Calculations on (001)-oriented polar orthorhombic Hf0.5Zr0.5O2 (space group Pca2_1) between short-circuited oxygen-terminated IrO2(100) electrodes (8 cation planes thick, ordered alloy, rutile IrO2 strained to fit the film, abrupt single-domain model, polarization counted from cubic fluorite, with 1 O added for each outermost cation at its top interface, polarized away from the top interface) with LDA on r2SCAN+rVV10 geometries (remark: not checked against measurements; the film became distorted at an interface; the reference film became distorted at an interface) yield an n-type Schottky barrier shift at the top interface with respect to the stoichiometric case of 0.26 eV.

Calculations on a shorted capacitor of polar (Pca21) Hf0.5Zr0.5O2 (001) between RuAl(110) electrodes (8 cation planes thick, ordered alloy, CsCl-type RuAl strained to fit the film, abrupt single-domain model, polarization counted from cubic fluorite, with 1 O added for each outermost cation at its top interface, polarized away from the top interface) with PBEsol on r2SCAN+rVV10 geometries (remark: not checked against measurements; an electrode reconstructed) yield an n-type Schottky barrier shift at the top interface with respect to the stoichiometric case of 0.04 eV.

With LDA on r2SCAN+rVV10 geometries, we obtain for (001)-oriented polar orthorhombic Hf0.5Zr0.5O2 (space group Pca2_1) between short-circuited nitrogen-terminated TiN(111) electrodes (cation-ordered alloy, 8 cation planes thick, rocksalt TiN coherently strained to the film, sharp interfaces, no domain walls, P with respect to cubic fluorite, oxygen excess of 1/2 per outermost cation at the upper interface, P toward that interface) (remark: not checked against measurements; an electrode reconstructed; an electrode reconstructed in the reference capacitor) an n-type Schottky barrier shift at the top interface with respect to the stoichiometric case of -1.49 eV.

With LDA on r2SCAN+rVV10 geometries, we obtain for (001)-oriented polar orthorhombic Hf0.5Zr0.5O2 (space group Pca2_1) between short-circuited tantalum-terminated TaN(111) electrodes (cation-ordered alloy, 8 cation planes thick, rocksalt TaN coherently strained to the film, sharp interfaces, no domain walls, P with respect to cubic fluorite, nitrogen excess of 1/2 per outermost cation at the upper interface, P toward that interface) (remark: not checked against measurements; an electrode reconstructed; the film became distorted at an interface; an electrode reconstructed in the reference capacitor) an n-type Schottky barrier shift at the top interface with respect to the stoichiometric case of -0.84 eV.

Calculations on (111)-oriented polar orthorhombic HfO2 (space group Pca2_1) between short-circuited (0001)-oriented ruthenium electrodes (6 cation planes thick, hcp Ru strained to fit the film, abrupt single-domain model, polarization counted from cubic fluorite, with 1/2 N added for each outermost cation at its top interface, polarized away from the top interface) with PBEsol on r2SCAN+rVV10 geometries (remark: not checked against measurements) yield an n-type Schottky barrier shift at the top interface with respect to the stoichiometric case of 0.34 eV.

Calculations on the short-circuited CoSi2/o-Hf0.5Zr0.5O2/CoSi2 heterostructure (polar Pca2_1 phase, Si-terminated electrodes, all layers (001)-oriented) (8 cation planes thick, ordered alloy, fluorite-type CoSi2 strained to fit the film, abrupt single-domain model, polarization counted from cubic fluorite, with 1 O removed for each outermost cation at its top interface, polarized away from the top interface) with TASK on r2SCAN+rVV10 geometries (remark: not checked against measurements; the electrode is strained by up to 5.1%) yield an n-type Schottky barrier shift at the top interface with respect to the stoichiometric case of -0.04 eV.